Simulation summary

Within r²SCAN, the (01-1) surface of Au9Si2O8(NO3) [P1] (remark: may be polar) is found to have a surface energy σ of 0.2 J/m².

CaGa₂Te₄ [I422] was studied in the study of doping limits (r2SCAN+rVV10, against HSE06's band edges), where its p-type doping limit relative to the valence band maximum equals 0.21 eV and its n-type doping limit below the CBM equals -0.249 eV.

The (101) surface of NiOs [P4/mmm] (no spin) was studied in r²SCAN, where its surface energy σ equals 2.3 J/m².

CaIn₂Se₄ [R3̄m] was studied in r2SCAN+rVV10, where its volume equals 29 Å3/atom.

The neutral Cu vacancy (V_Cu) in Cu₂InAlTe₄ [I4̄] was studied in r2SCAN+rVV10, where its change in net spin moment caused by a single vacancy equals 0.00 Bohr magnetons.

A Co-on-Ge substitution (Co_Ge) in alpha-Ga₄GeO₈ was studied in r2SCAN, against HSE06's band edges, where its donor CTL below the CB minimum equals 3.31 eV, its depth of the deepest energy level introduced by cobalt equals 1.83 eV and its defect acceptor level above the valence band edge equals 2.42 eV.

The (211) surface of Rh4Pt5 [I4/mmm] was studied in r²SCAN, where its electron work function equals 5.0 eV.

The (001) face of NdIr₂Ge₂ [P4/nmm] was studied in learned potential, on a structure that it relaxed and DFT didn't, where its CO adsorption energy from a machine learning potential (structure relaxed with that potential, not DFT) equals -2.22 eV.

Within r2SCAN+rVV10, the (201) face of BaAuGa [P2₁3] is found to have a surface energy σ of 0.9 J/m².

Within r²SCAN, MgRh₂In [Fm3̄m] (no spin) is found to have a density ρ of 9.20 g cm⁻³, a cohesive energy of the solid of 4.35 eV per atom and a DOS(EF) of 0.321 per eV per atom.

Sc₃InS₆ [R3] was studied in G0W0@r2SCAN (with r2SCAN's spin-orbit coupling added), where its computed minimum direct band gap (G0W0+SOC) equals 3.13 eV and its computed offset of the smallest direct gap above the band gap in G0W0 with SOC equals 0.39 eV.

LuBi₇V₂₄O₇₂ [C2] was studied in r²SCAN, where its total magnetic moment per atom equals 0.0 μ_B/atom.